{"compound": "InGaMgO4", "space_group": "R3m, rhombohedral", "method": "LDA", "V/N [A^3/atom]": 12}